Relaxed structures from a DFT study of the etch step (*C)2(*CH)CH + CF3(g) → (*C)2(*CH)C• + CHF3(g) (CF3• taking H) on diamond(100)-(2×1), with one H on each dimer atom

They can include metastable forms, forms that only their symmetry keeps from distorting, and reference structures, such as a clean host or a free molecule. Many lattices were held, and may come from another functional. Learned potentials proposed many of the starting structures, and made any amorphous part.

A slab (129 C, 3 F and 32 H atoms, net moment 1 μB), relaxed in r2SCAN+rVV10 with the first 64 atoms held:
164
Lattice="10.0616 0 0 0 10.0616 0 0 0 25" pbc="T T F"
H 0 0.053 6.001
H 2.515 0.054 6
H 5.031 0.055 6
H 7.546 0.054 6
H 0 2.539 6.028
H 2.516 2.54 6.028
H 5.031 2.541 6.029
H 7.546 2.54 6.028
H 0 5.085 6
H 2.516 5.085 6
H 5.031 5.085 6.001
H 7.546 5.085 6
H 0 7.57 6.028
H 2.517 7.57 6.029
H 5.031 7.57 6.028
H 7.544 7.57 6.029
C 0 0.473 7.012
C 2.515 0.473 7.011
C 5.031 0.474 7.012
C 7.546 0.473 7.011
C 0 2.096 7.029
C 2.515 2.097 7.029
C 5.031 2.097 7.03
C 7.546 2.097 7.029
C 0 5.504 7.012
C 2.515 5.504 7.012
C 5.031 5.504 7.012
C 7.546 5.504 7.012
C 0 7.127 7.03
C 2.516 7.127 7.03
C 5.031 7.127 7.029
C 7.546 7.127 7.03
C 1.258 0.11 7.818
C 3.773 0.11 7.818
C 6.288 0.11 7.818
C 8.804 0.11 7.818
C 1.258 2.446 7.843
C 3.773 2.446 7.844
C 6.289 2.446 7.844
C 8.804 2.446 7.843
C 1.258 5.141 7.818
C 3.773 5.141 7.819
C 6.288 5.141 7.819
C 8.804 5.141 7.818
C 1.258 7.477 7.843
C 3.774 7.477 7.843
C 6.288 7.477 7.843
C 8.804 7.477 7.843
C 1.258 3.808 8.638
C 3.773 3.808 8.638
C 6.289 3.808 8.638
C 8.804 3.808 8.638
C 1.258 8.839 8.638
C 3.773 8.839 8.638
C 6.288 8.839 8.638
C 8.804 8.839 8.638
C 1.258 1.258 8.823
C 3.773 1.258 8.823
C 6.288 1.258 8.823
C 8.804 1.258 8.823
C 1.258 6.289 8.823
C 3.773 6.289 8.824
C 6.288 6.289 8.824
C 8.804 6.289 8.823
C 0 3.809 9.563
C 2.515 3.809 9.564
C 5.031 3.809 9.564
C 7.546 3.809 9.563
C 0 8.84 9.563
C 2.516 8.84 9.563
C 5.031 8.84 9.563
C 7.546 8.84 9.563
C 0 1.261 9.675
C 2.515 1.261 9.675
C 5.031 1.261 9.675
C 7.546 1.261 9.675
C 0 6.292 9.675
C 2.515 6.292 9.675
C 5.031 6.291 9.675
C 7.546 6.292 9.675
C 0 2.556 10.456
C 2.515 2.556 10.457
C 5.031 2.556 10.457
C 7.546 2.556 10.456
C 0 7.587 10.456
C 2.515 7.587 10.457
C 5.031 7.587 10.457
C 7.546 7.587 10.456
C 0 0.009 10.568
C 2.515 0.009 10.569
C 5.031 0.009 10.569
C 7.546 0.009 10.568
C 0 5.04 10.569
C 2.515 5.04 10.569
C 5.031 5.04 10.569
C 7.546 5.04 10.569
C 1.258 2.559 11.308
C 3.773 2.559 11.308
C 6.288 2.559 11.308
C 8.804 2.559 11.307
C 1.258 7.59 11.308
C 3.773 7.59 11.308
C 6.288 7.589 11.307
C 8.804 7.589 11.307
C 1.258 0.01 11.494
C 3.773 0.01 11.494
C 6.288 0.01 11.493
C 8.804 0.01 11.493
C 1.258 5.041 11.495
C 3.773 5.04 11.495
C 6.288 5.04 11.495
C 8.804 5.04 11.494
C 1.258 1.372 12.289
C 3.773 1.372 12.289
C 6.288 1.372 12.288
C 8.804 1.372 12.288
C 1.258 3.708 12.313
C 3.773 3.708 12.313
C 6.288 3.708 12.313
C 8.804 3.708 12.313
C 1.258 6.403 12.29
C 3.773 6.403 12.29
C 6.288 6.402 12.289
C 8.804 6.403 12.289
C 1.258 8.739 12.313
C 3.773 8.739 12.313
C 6.288 8.739 12.311
C 8.804 8.739 12.311
C 0 1.723 13.103
C 2.515 1.723 13.103
C 5.031 1.723 13.103
C 7.546 1.724 13.099
C 0 3.345 13.119
C 2.515 3.345 13.119
C 5.031 3.345 13.12
C 7.546 3.345 13.119
C 0 6.754 13.103
C 2.515 6.754 13.103
C 5.031 6.754 13.103
C 7.546 6.754 13.102
C -0.001 8.377 13.119
C 2.515 8.377 13.12
C 5.031 8.377 13.119
C 7.546 8.376 13.114
H 2.515 1.281 14.107
H 5.032 1.281 14.107
H 7.547 1.281 14.102
H 10.06 1.281 14.107
H 0 3.765 14.132
H 2.515 3.766 14.132
H 5.031 3.765 14.133
H 7.546 3.764 14.132
H -0.001 6.313 14.108
H 2.515 6.313 14.107
H 5.031 6.313 14.107
H 7.546 6.316 14.108
H 2.515 8.797 14.132
H 5.032 8.798 14.132
H 7.547 8.801 14.125
H 10.06 8.798 14.132
C 7.892 9.943 16.283
F 6.677 0.368 16.48
F 8.814 0.693 16.773
F 8.005 8.731 16.8

A slab (129 C, 3 F and 32 H atoms, net moment 1 μB), relaxed in r2SCAN+rVV10 with the first 64 atoms held:
164
Lattice="10.0616 0 0 0 10.0616 0 0 0 25" pbc="T T F"
H 0 0.053 6.001
H 2.515 0.054 6
H 5.031 0.055 6
H 7.546 0.054 6
H 0 2.539 6.028
H 2.516 2.54 6.028
H 5.031 2.541 6.029
H 7.546 2.54 6.028
H 0 5.085 6
H 2.516 5.085 6
H 5.031 5.085 6.001
H 7.546 5.085 6
H 0 7.57 6.028
H 2.517 7.57 6.029
H 5.031 7.57 6.028
H 7.544 7.57 6.029
C 0 0.473 7.012
C 2.515 0.473 7.011
C 5.031 0.474 7.012
C 7.546 0.473 7.011
C 0 2.096 7.029
C 2.515 2.097 7.029
C 5.031 2.097 7.03
C 7.546 2.097 7.029
C 0 5.504 7.012
C 2.515 5.504 7.012
C 5.031 5.504 7.012
C 7.546 5.504 7.012
C 0 7.127 7.03
C 2.516 7.127 7.03
C 5.031 7.127 7.029
C 7.546 7.127 7.03
C 1.258 0.11 7.818
C 3.773 0.11 7.818
C 6.288 0.11 7.818
C 8.804 0.11 7.818
C 1.258 2.446 7.843
C 3.773 2.446 7.844
C 6.289 2.446 7.844
C 8.804 2.446 7.843
C 1.258 5.141 7.818
C 3.773 5.141 7.819
C 6.288 5.141 7.819
C 8.804 5.141 7.818
C 1.258 7.477 7.843
C 3.774 7.477 7.843
C 6.288 7.477 7.843
C 8.804 7.477 7.843
C 1.258 3.808 8.638
C 3.773 3.808 8.638
C 6.289 3.808 8.638
C 8.804 3.808 8.638
C 1.258 8.839 8.638
C 3.773 8.839 8.638
C 6.288 8.839 8.638
C 8.804 8.839 8.638
C 1.258 1.258 8.823
C 3.773 1.258 8.823
C 6.288 1.258 8.823
C 8.804 1.258 8.823
C 1.258 6.289 8.823
C 3.773 6.289 8.824
C 6.288 6.289 8.824
C 8.804 6.289 8.823
C 0 3.809 9.563
C 2.515 3.809 9.564
C 5.031 3.809 9.564
C 7.546 3.809 9.564
C 0 8.84 9.563
C 2.516 8.84 9.563
C 5.03 8.84 9.563
C 7.546 8.84 9.563
C 0 1.262 9.675
C 2.515 1.261 9.675
C 5.031 1.262 9.675
C 7.546 1.262 9.675
C 0 6.291 9.675
C 2.515 6.292 9.675
C 5.031 6.29 9.675
C 7.546 6.29 9.675
C 0 2.556 10.457
C 2.515 2.556 10.457
C 5.031 2.556 10.457
C 7.546 2.557 10.457
C 0.003 7.588 10.455
C 2.516 7.587 10.457
C 5.028 7.588 10.455
C 7.546 7.587 10.455
C 0.001 0.009 10.569
C 2.515 0.009 10.569
C 5.03 0.009 10.569
C 7.546 0.01 10.568
C 0.001 5.039 10.569
C 2.515 5.04 10.569
C 5.03 5.039 10.57
C 7.546 5.039 10.57
C 1.258 2.559 11.309
C 3.773 2.559 11.309
C 6.288 2.559 11.309
C 8.804 2.559 11.308
C 1.258 7.59 11.308
C 3.773 7.59 11.309
C 6.286 7.584 11.303
C 8.806 7.584 11.303
C 1.258 0.01 11.495
C 3.773 0.01 11.495
C 6.288 0.013 11.493
C 8.804 0.013 11.493
C 1.258 5.04 11.495
C 3.773 5.04 11.495
C 6.288 5.039 11.495
C 8.805 5.039 11.495
C 1.258 1.372 12.29
C 3.773 1.372 12.29
C 6.288 1.373 12.289
C 8.804 1.374 12.289
C 1.258 3.707 12.314
C 3.773 3.707 12.314
C 6.288 3.707 12.314
C 8.804 3.707 12.314
C 1.258 6.403 12.29
C 3.773 6.403 12.29
C 6.285 6.4 12.289
C 8.808 6.4 12.289
C 1.258 8.739 12.312
C 3.773 8.739 12.313
C 6.288 8.749 12.317
C 8.805 8.749 12.316
C 7.546 8.347 13.034
C 0 1.723 13.104
C 2.515 1.723 13.104
C 5.031 1.723 13.104
C 7.546 1.723 13.103
C 0 3.346 13.12
C 2.515 3.345 13.12
C 5.031 3.345 13.121
C 7.546 3.346 13.12
C 0.001 6.754 13.104
C 2.515 6.754 13.104
C 5.03 6.754 13.105
C 7.546 6.759 13.1
C 0.002 8.376 13.123
C 2.515 8.376 13.12
C 5.029 8.375 13.124
H 2.515 1.282 14.108
H 5.033 1.282 14.108
H 7.546 1.286 14.108
H 10.06 1.283 14.108
H 0.001 3.767 14.133
H 2.515 3.765 14.133
H 5.031 3.765 14.134
H 7.547 3.766 14.133
H -0.001 6.313 14.108
H 2.515 6.312 14.108
H 5.031 6.313 14.108
H 7.546 6.333 14.112
H 0.009 8.798 14.134
H 2.515 8.798 14.133
H 5.024 8.797 14.135
H 7.611 9.013 15.08
C 7.617 9.334 16.134
F 6.524 0.004 16.412
F 8.698 0.025 16.4
F 7.632 8.276 16.958

A slab (129 C, 3 F and 32 H atoms, net moment 1 μB), relaxed in r2SCAN+rVV10 with the first 64 atoms held:
164
Lattice="10.0616 0 0 0 10.0616 0 0 0 25" pbc="T T F"
H 0 0.053 6.001
H 2.515 0.054 6
H 5.031 0.055 6
H 7.546 0.054 6
H 0 2.539 6.028
H 2.516 2.54 6.028
H 5.031 2.541 6.029
H 7.546 2.54 6.028
H 0 5.085 6
H 2.516 5.085 6
H 5.031 5.085 6.001
H 7.546 5.085 6
H 0 7.57 6.028
H 2.517 7.57 6.029
H 5.031 7.57 6.028
H 7.544 7.57 6.029
C 0 0.473 7.012
C 2.515 0.473 7.011
C 5.031 0.474 7.012
C 7.546 0.473 7.011
C 0 2.096 7.029
C 2.515 2.097 7.029
C 5.031 2.097 7.03
C 7.546 2.097 7.029
C 0 5.504 7.012
C 2.515 5.504 7.012
C 5.031 5.504 7.012
C 7.546 5.504 7.012
C 0 7.127 7.03
C 2.516 7.127 7.03
C 5.031 7.127 7.029
C 7.546 7.127 7.03
C 1.258 0.11 7.818
C 3.773 0.11 7.818
C 6.288 0.11 7.818
C 8.804 0.11 7.818
C 1.258 2.446 7.843
C 3.773 2.446 7.844
C 6.289 2.446 7.844
C 8.804 2.446 7.843
C 1.258 5.141 7.818
C 3.773 5.141 7.819
C 6.288 5.141 7.819
C 8.804 5.141 7.818
C 1.258 7.477 7.843
C 3.774 7.477 7.843
C 6.288 7.477 7.843
C 8.804 7.477 7.843
C 1.258 3.808 8.638
C 3.773 3.808 8.638
C 6.289 3.808 8.638
C 8.804 3.808 8.638
C 1.258 8.839 8.638
C 3.773 8.839 8.638
C 6.288 8.839 8.638
C 8.804 8.839 8.638
C 1.258 1.258 8.823
C 3.773 1.258 8.823
C 6.288 1.258 8.823
C 8.804 1.258 8.823
C 1.258 6.289 8.823
C 3.773 6.289 8.824
C 6.288 6.289 8.824
C 8.804 6.289 8.823
C 0 3.809 9.563
C 2.515 3.809 9.563
C 5.031 3.809 9.564
C 7.546 3.809 9.563
C 0 8.84 9.563
C 2.516 8.84 9.563
C 5.031 8.84 9.563
C 7.546 8.84 9.563
C 0 1.261 9.675
C 2.515 1.261 9.675
C 5.031 1.261 9.675
C 7.546 1.261 9.675
C 0 6.292 9.675
C 2.515 6.292 9.675
C 5.031 6.292 9.676
C 7.546 6.292 9.675
C 0 2.556 10.456
C 2.516 2.556 10.456
C 5.031 2.556 10.457
C 7.546 2.556 10.456
C 0 7.587 10.457
C 2.516 7.587 10.457
C 5.031 7.587 10.457
C 7.546 7.587 10.457
C 0 0.009 10.568
C 2.516 0.009 10.569
C 5.031 0.009 10.569
C 7.546 0.009 10.568
C 0 5.04 10.569
C 2.515 5.04 10.569
C 5.031 5.04 10.569
C 7.546 5.04 10.569
C 1.258 2.559 11.308
C 3.773 2.559 11.308
C 6.288 2.559 11.308
C 8.804 2.559 11.308
C 1.258 7.59 11.308
C 3.773 7.59 11.308
C 6.288 7.59 11.308
C 8.804 7.59 11.308
C 1.258 0.01 11.494
C 3.773 0.01 11.494
C 6.288 0.01 11.494
C 8.804 0.01 11.493
C 1.258 5.041 11.494
C 3.773 5.04 11.495
C 6.289 5.04 11.495
C 8.804 5.041 11.495
C 1.258 1.372 12.288
C 3.773 1.372 12.289
C 6.288 1.371 12.289
C 8.804 1.371 12.288
C 1.258 3.708 12.313
C 3.773 3.708 12.313
C 6.289 3.708 12.313
C 8.804 3.708 12.313
C 1.258 6.403 12.289
C 3.773 6.403 12.289
C 6.289 6.403 12.29
C 8.804 6.403 12.289
C 1.258 8.739 12.312
C 3.773 8.739 12.313
C 6.288 8.739 12.312
C 8.804 8.739 12.312
C 0 1.723 13.1
C 2.515 1.723 13.103
C 5.031 1.723 13.103
C 7.546 1.723 13.101
C 0 3.345 13.119
C 2.515 3.345 13.119
C 5.031 3.345 13.119
C 7.546 3.345 13.119
C 0 6.754 13.103
C 2.515 6.754 13.103
C 5.031 6.754 13.103
C 7.546 6.754 13.103
C 0 8.376 13.117
C 2.515 8.377 13.119
C 5.031 8.377 13.119
C 7.546 8.377 13.118
H 0.002 1.28 14.102
H 2.514 1.281 14.107
H 5.032 1.281 14.107
H 7.546 1.28 14.105
H 0 3.764 14.132
H 2.515 3.766 14.132
H 5.031 3.765 14.132
H 7.547 3.764 14.133
H 0 6.314 14.107
H 2.515 6.313 14.107
H 5.031 6.313 14.107
H 7.547 6.314 14.108
H 0.001 8.798 14.13
H 2.514 8.798 14.132
H 5.032 8.797 14.132
H 7.546 8.797 14.131
C 9.113 0.133 16.288
F 0.332 0.268 16.59
F 8.408 1.157 16.739
F 8.636 9.051 16.75

A slab (129 C, 3 F and 32 H atoms, net moment 1 μB), relaxed in r2SCAN+rVV10 with the first 64 atoms held:
164
Lattice="10.0616 0 0 0 10.0616 0 0 0 25" pbc="T T F"
H 0 0.053 6.001
H 2.515 0.054 6
H 5.031 0.055 6
H 7.546 0.054 6
H 0 2.539 6.028
H 2.516 2.54 6.028
H 5.031 2.541 6.029
H 7.546 2.54 6.028
H 0 5.085 6
H 2.516 5.085 6
H 5.031 5.085 6.001
H 7.546 5.085 6
H 0 7.57 6.028
H 2.517 7.57 6.029
H 5.031 7.57 6.028
H 7.544 7.57 6.029
C 0 0.473 7.012
C 2.515 0.473 7.011
C 5.031 0.474 7.012
C 7.546 0.473 7.011
C 0 2.096 7.029
C 2.515 2.097 7.029
C 5.031 2.097 7.03
C 7.546 2.097 7.029
C 0 5.504 7.012
C 2.515 5.504 7.012
C 5.031 5.504 7.012
C 7.546 5.504 7.012
C 0 7.127 7.03
C 2.516 7.127 7.03
C 5.031 7.127 7.029
C 7.546 7.127 7.03
C 1.258 0.11 7.818
C 3.773 0.11 7.818
C 6.288 0.11 7.818
C 8.804 0.11 7.818
C 1.258 2.446 7.843
C 3.773 2.446 7.844
C 6.289 2.446 7.844
C 8.804 2.446 7.843
C 1.258 5.141 7.818
C 3.773 5.141 7.819
C 6.288 5.141 7.819
C 8.804 5.141 7.818
C 1.258 7.477 7.843
C 3.774 7.477 7.843
C 6.288 7.477 7.843
C 8.804 7.477 7.843
C 1.258 3.808 8.638
C 3.773 3.808 8.638
C 6.289 3.808 8.638
C 8.804 3.808 8.638
C 1.258 8.839 8.638
C 3.773 8.839 8.638
C 6.288 8.839 8.638
C 8.804 8.839 8.638
C 1.258 1.258 8.823
C 3.773 1.258 8.823
C 6.288 1.258 8.823
C 8.804 1.258 8.823
C 1.258 6.289 8.823
C 3.773 6.289 8.824
C 6.288 6.289 8.824
C 8.804 6.289 8.823
C 0 3.809 9.563
C 2.515 3.809 9.563
C 5.031 3.809 9.564
C 7.546 3.809 9.563
C 0 8.84 9.563
C 2.516 8.84 9.563
C 5.031 8.84 9.563
C 7.546 8.84 9.563
C 0 1.261 9.675
C 2.515 1.261 9.675
C 5.031 1.261 9.675
C 7.546 1.261 9.675
C 0 6.292 9.675
C 2.515 6.292 9.675
C 5.031 6.292 9.675
C 7.546 6.292 9.675
C 0 2.556 10.457
C 2.515 2.556 10.457
C 5.031 2.556 10.457
C 7.546 2.556 10.457
C 0 7.587 10.457
C 2.515 7.587 10.457
C 5.031 7.587 10.457
C 7.546 7.587 10.456
C 0 0.009 10.569
C 2.515 0.009 10.569
C 5.031 0.009 10.569
C 7.546 0.009 10.568
C 0 5.04 10.569
C 2.515 5.04 10.569
C 5.031 5.04 10.569
C 7.546 5.04 10.569
C 1.258 2.559 11.308
C 3.773 2.559 11.308
C 6.289 2.559 11.308
C 8.804 2.559 11.308
C 1.258 7.59 11.308
C 3.773 7.589 11.308
C 6.289 7.589 11.308
C 8.804 7.589 11.308
C 1.258 0.01 11.494
C 3.773 0.01 11.494
C 6.289 0.01 11.494
C 8.804 0.01 11.494
C 1.258 5.04 11.495
C 3.773 5.04 11.495
C 6.289 5.04 11.495
C 8.804 5.04 11.495
C 1.258 1.372 12.289
C 3.773 1.372 12.289
C 6.288 1.371 12.289
C 8.804 1.371 12.289
C 1.258 3.708 12.313
C 3.773 3.708 12.313
C 6.289 3.708 12.313
C 8.804 3.708 12.313
C 1.258 6.403 12.289
C 3.773 6.403 12.29
C 6.289 6.403 12.29
C 8.804 6.403 12.289
C 1.258 8.739 12.313
C 3.773 8.739 12.312
C 6.289 8.739 12.312
C 8.805 8.739 12.312
C 0 1.723 13.103
C 2.515 1.723 13.103
C 5.031 1.723 13.102
C 7.546 1.723 13.102
C 0 3.345 13.119
C 2.515 3.345 13.119
C 5.031 3.345 13.119
C 7.546 3.345 13.119
C 0 6.754 13.103
C 2.516 6.754 13.103
C 5.031 6.754 13.103
C 7.546 6.754 13.103
C 0 8.377 13.119
C 2.516 8.377 13.119
C 5.031 8.377 13.117
C 7.547 8.376 13.116
H -0.001 1.281 14.107
H 2.516 1.281 14.107
H 5.03 1.281 14.106
H 7.547 1.281 14.106
H 0 3.766 14.132
H 2.515 3.766 14.132
H 5.031 3.765 14.133
H 7.546 3.765 14.133
H 0 6.313 14.107
H 2.515 6.313 14.107
H 5.032 6.315 14.108
H 7.546 6.315 14.108
H 0 8.798 14.132
H 2.518 8.797 14.133
H 5.029 8.799 14.13
H 7.55 8.799 14.128
C 6.483 9.818 16.281
F 7.691 0.157 16.64
F 6.285 8.553 16.611
F 5.549 0.534 16.802

A slab (129 C, 3 F and 32 H atoms, net moment 1 μB), relaxed in r2SCAN+rVV10 with the first 64 atoms held:
164
Lattice="10.0616 0 0 0 10.0616 0 0 0 25" pbc="T T F"
H 0 0.053 6.001
H 2.515 0.054 6
H 5.031 0.055 6
H 7.546 0.054 6
H 0 2.539 6.028
H 2.516 2.54 6.028
H 5.031 2.541 6.029
H 7.546 2.54 6.028
H 0 5.085 6
H 2.516 5.085 6
H 5.031 5.085 6.001
H 7.546 5.085 6
H 0 7.57 6.028
H 2.517 7.57 6.029
H 5.031 7.57 6.028
H 7.544 7.57 6.029
C 0 0.473 7.012
C 2.515 0.473 7.011
C 5.031 0.474 7.012
C 7.546 0.473 7.011
C 0 2.096 7.029
C 2.515 2.097 7.029
C 5.031 2.097 7.03
C 7.546 2.097 7.029
C 0 5.504 7.012
C 2.515 5.504 7.012
C 5.031 5.504 7.012
C 7.546 5.504 7.012
C 0 7.127 7.03
C 2.516 7.127 7.03
C 5.031 7.127 7.029
C 7.546 7.127 7.03
C 1.258 0.11 7.818
C 3.773 0.11 7.818
C 6.288 0.11 7.818
C 8.804 0.11 7.818
C 1.258 2.446 7.843
C 3.773 2.446 7.844
C 6.289 2.446 7.844
C 8.804 2.446 7.843
C 1.258 5.141 7.818
C 3.773 5.141 7.819
C 6.288 5.141 7.819
C 8.804 5.141 7.818
C 1.258 7.477 7.843
C 3.774 7.477 7.843
C 6.288 7.477 7.843
C 8.804 7.477 7.843
C 1.258 3.808 8.638
C 3.773 3.808 8.638
C 6.289 3.808 8.638
C 8.804 3.808 8.638
C 1.258 8.839 8.638
C 3.773 8.839 8.638
C 6.288 8.839 8.638
C 8.804 8.839 8.638
C 1.258 1.258 8.823
C 3.773 1.258 8.823
C 6.288 1.258 8.823
C 8.804 1.258 8.823
C 1.258 6.289 8.823
C 3.773 6.289 8.824
C 6.288 6.289 8.824
C 8.804 6.289 8.823
C 0 3.809 9.563
C 2.515 3.809 9.563
C 5.031 3.809 9.564
C 7.546 3.809 9.563
C 0 8.84 9.563
C 2.516 8.84 9.563
C 5.031 8.84 9.563
C 7.546 8.84 9.563
C 0 1.261 9.675
C 2.515 1.261 9.675
C 5.031 1.261 9.675
C 7.546 1.261 9.675
C 0 6.292 9.675
C 2.516 6.292 9.675
C 5.031 6.292 9.675
C 7.546 6.292 9.675
C 0 2.556 10.456
C 2.516 2.556 10.457
C 5.031 2.556 10.457
C 7.546 2.556 10.457
C 0 7.587 10.456
C 2.516 7.587 10.457
C 5.031 7.587 10.457
C 7.546 7.587 10.456
C 0 0.009 10.568
C 2.516 0.009 10.569
C 5.031 0.009 10.569
C 7.546 0.009 10.568
C 0 5.04 10.569
C 2.515 5.04 10.569
C 5.031 5.04 10.569
C 7.546 5.04 10.569
C 1.258 2.559 11.308
C 3.773 2.559 11.308
C 6.289 2.559 11.308
C 8.804 2.559 11.308
C 1.258 7.589 11.308
C 3.773 7.59 11.308
C 6.288 7.589 11.308
C 8.804 7.589 11.307
C 1.258 0.01 11.494
C 3.773 0.01 11.494
C 6.288 0.01 11.494
C 8.804 0.01 11.493
C 1.258 5.04 11.495
C 3.773 5.041 11.495
C 6.289 5.04 11.495
C 8.804 5.041 11.495
C 1.258 1.371 12.289
C 3.773 1.372 12.289
C 6.288 1.371 12.289
C 8.804 1.371 12.288
C 1.258 3.708 12.313
C 3.773 3.708 12.313
C 6.289 3.708 12.313
C 8.804 3.708 12.313
C 1.258 6.402 12.289
C 3.773 6.403 12.289
C 6.289 6.402 12.29
C 8.804 6.403 12.289
C 1.258 8.739 12.312
C 3.773 8.739 12.313
C 6.289 8.739 12.311
C 8.804 8.739 12.311
C 0 1.723 13.101
C 2.516 1.723 13.103
C 5.031 1.723 13.103
C 7.546 1.723 13.102
C 0 3.345 13.119
C 2.516 3.345 13.119
C 5.031 3.345 13.119
C 7.546 3.345 13.119
C 0 6.754 13.103
C 2.516 6.754 13.103
C 5.031 6.754 13.103
C 7.547 6.755 13.103
C 0 8.376 13.116
C 2.515 8.377 13.119
C 5.032 8.377 13.12
C 7.546 8.376 13.116
H 0.001 1.281 14.106
H 2.516 1.281 14.107
H 5.031 1.281 14.107
H 7.545 1.281 14.106
H 0.001 3.764 14.133
H 2.516 3.765 14.132
H 5.031 3.765 14.132
H 7.546 3.764 14.133
H -0.001 6.316 14.108
H 2.516 6.312 14.107
H 5.031 6.313 14.107
H 7.548 6.317 14.109
H 2.515 8.798 14.132
H 5.035 8.797 14.133
H 7.544 8.799 14.128
H 10.06 8.798 14.129
C 8.982 9.776 16.255
F 8.738 8.533 16.632
F 0.119 0.107 16.654
F 8.042 0.537 16.688
